According to r2SCAN, Li3VO4 (Pmn2_1) has a largest coupling of a longitudinal thickness vibration of 7.1 %, a largest longitudinal piezoelectric strain coefficient of 10.7 pC/N, a largest longitudinal piezoelectric stress coefficient of 0.71 C/m², a largest transverse coefficient e31,f of a clamped film of 0.64 C/m², a largest longitudinal piezoelectric voltage coefficient of 144.0 mV m/N and a largest harvesting figure e31,f²/ε of 5.9 GPa.
At the r2SCAN level, Ba3Ga3TaSi2O14 (P321) shows a largest coupling of a longitudinal thickness vibration of 1.4 %, a largest longitudinal piezoelectric strain coefficient of 5.4 pC/N, a largest longitudinal piezoelectric stress coefficient of 0.47 C/m², a largest transverse coefficient e31,f of a clamped film of 0.67 C/m², a largest longitudinal piezoelectric voltage coefficient of 51.1 mV m/N and a largest harvesting figure e31,f²/ε of 4.4 GPa.
According to r2SCAN, rhombohedral PbZrO3 (R3m) has a largest coupling of a longitudinal thickness vibration of 16.8 %, a largest longitudinal piezoelectric strain coefficient of 33.5 pC/N, a largest longitudinal piezoelectric stress coefficient of 3.68 C/m², a largest longitudinal piezoelectric voltage coefficient of 68.0 mV m/N, a hydrostatic piezoelectric coefficient of 10.4 pC/N and a largest piezoelectric shear coefficient of 73.1 pC/N.
According to r2SCAN+rVV10, CIPS (CuInP2S6) has a largest coupling of a longitudinal thickness vibration of 5.2 %, a largest longitudinal piezoelectric strain coefficient of 11.3 pC/N, a largest longitudinal piezoelectric stress coefficient of 0.33 C/m², a largest transverse coefficient e31,f of a clamped film of 0.21 C/m², a largest longitudinal piezoelectric voltage coefficient of 179.3 mV m/N and a largest harvesting figure e31,f²/ε of 0.5 GPa.
According to r2SCAN, potassium sodalite (K4Al3Si3O12Cl) has a largest coupling of a longitudinal thickness vibration of 0.0 %, a largest longitudinal piezoelectric strain coefficient of 0.1 pC/N, a largest longitudinal piezoelectric stress coefficient of 0.01 C/m², a largest transverse coefficient e31,f of a clamped film of 0.01 C/m², a largest longitudinal piezoelectric voltage coefficient of 3.2 mV m/N and a largest harvesting figure e31,f²/ε of 0.0 GPa.
According to r2SCAN, Li2BeH4 (I-4) has a largest coupling of a longitudinal thickness vibration of 6.2 %, a largest longitudinal piezoelectric strain coefficient of 12.2 pC/N, a largest longitudinal piezoelectric stress coefficient of 0.39 C/m², a largest transverse coefficient e31,f of a clamped film of 0.47 C/m², a largest longitudinal piezoelectric voltage coefficient of 208.7 mV m/N and a largest harvesting figure e31,f²/ε of 4.4 GPa.
According to r2SCAN+rVV10, CsPbCl2F (Amm2) has a largest coupling of a longitudinal thickness vibration of 0.9 %, a largest longitudinal piezoelectric strain coefficient of 11.0 pC/N, a largest longitudinal piezoelectric stress coefficient of 0.23 C/m², a largest longitudinal piezoelectric voltage coefficient of 82.1 mV m/N, a hydrostatic piezoelectric coefficient of 3.9 pC/N and a largest piezoelectric shear coefficient of 24.3 pC/N.
At the r2SCAN level, RbLiF2 (I-42d) shows a largest coupling of a longitudinal thickness vibration of 8.6 %, a largest longitudinal piezoelectric strain coefficient of 26.7 pC/N, a largest longitudinal piezoelectric stress coefficient of 0.61 C/m², a largest transverse coefficient e31,f of a clamped film of 1.12 C/m², a largest longitudinal piezoelectric voltage coefficient of 299.9 mV m/N and a largest harvesting figure e31,f²/ε of 15.1 GPa.